When the (010) surface of AgBi2Se3Cl (P21/m) (8.2 Å film) is calculated with DFT (PBEsol), the ionization energy is 5.13 eV.